[r2SCAN+rVV10] CsBeVSe3 (Cmcm): hole effective mass along the a axis = 0.41 m_0, hole mass parallel to the c-axis = 2.0 m_0, hole mass along the b-axis = 16 m_0
[r2SCAN] monoclinic Al5FrS8 (C2/m): effective hole mass along a direction tilted 2° from the normal to the a–b plane = 0.37 m_0, m* of holes at 2° from the a-axis = 3.0 m_0, hole mass along the b-axis = 3.3 m_0
[r2SCAN+U] rhombohedral VBe2BaF8 (R-3): in-plane (ab) hole effective mass = 45 m_0
[r2SCAN+rVV10] C22H15NOS (P-1): effective hole mass along a direction 8 degrees from the crystallographic b axis = 8.2 m_0, hole effective mass at 10° from the normal to the bc plane = 20 m_0
[r2SCAN+U+rVV10] triclinic Ge2VF8 (P-1): hole mass along an axis tilted 17° from [110] = 0.76 m_0, hole mass along an axis tilted 18° from [1−11] = 2.4 m_0, hole mass along an axis tilted 10° from [011] = 7.3 m_0
[r2SCAN] monoclinic Ga2InYS6 (C2/c): m* of holes at 16° from the a-axis = 0.72 m_0, effective hole mass along a direction tilted 16° from the normal to the a–b plane = 3.6 m_0, hole mass along the b-axis = 6.2 m_0
[r2SCAN] monoclinic Rh2PdK2O6 (C2/m): hole effective mass along the a axis = 6.6 m_0, hole mass along the b-axis = 6.9 m_0, out-of-plane hole effective mass (⊥ ab) = 22 m_0
[r2SCAN] tetragonal CaNa2SbH (P4/mmm): in-plane (ab) hole effective mass = 0.36 m_0, hole mass parallel to the c-axis = 0.58 m_0
[r2SCAN] NaZnGaF6 (P-31c): in-plane (ab) hole effective mass = 17 m_0
[r2SCAN+rVV10] C5H7N2O3PZn (P21/c): hole mass along an axis tilted 5° from [101] = 3.8 m_0, hole mass along the b-axis = 6.3 m_0, hole mass along an axis tilted 10° from [10−1] = 6.7 m_0
[r2SCAN+rVV10] monoclinic Cs6H2BrF3 (C2/m): hole mass along the b-axis = 8.5 m_0, effective hole mass along a direction tilted 2° from the normal to the a–b plane = 34 m_0
[r2SCAN] orthorhombic NbSm3O4S3 (Pna2_1): hole effective mass along the a axis = 0.59 m_0, hole mass parallel to the c-axis = 4.5 m_0, hole mass along the b-axis = 5.5 m_0
[r2SCAN+rVV10] tetragonal V2TiCrO10 (P-4m2): in-plane (ab) hole effective mass = 2.0 m_0, hole mass parallel to the c-axis = 3.2 m_0
[r2SCAN] Li2Mg5H12 (C2/m): hole mass along the b-axis = 0.89 m_0, hole effective mass at 3° from the normal to the bc plane = 1.1 m_0, hole effective mass at 3 degrees from the crystallographic c direction = 1.8 m_0
[r2SCAN+rVV10] triclinic C12H5Cl5 (P-1): effective mass of holes in the [011] direction = 2.7 m_0, hole effective mass at 2° from the normal to the bc plane = 5.7 m_0, hole mass along an axis tilted 24° from [01−1] = 22 m_0
[r2SCAN+rVV10] triclinic NpHg2O4 (P-1): m* of holes at 24° from the a-axis = 0.42 m_0, hole mass along an axis tilted 10° from [111] = 1.7 m_0, hole mass along an axis tilted 4° from [11−1] = 6.8 m_0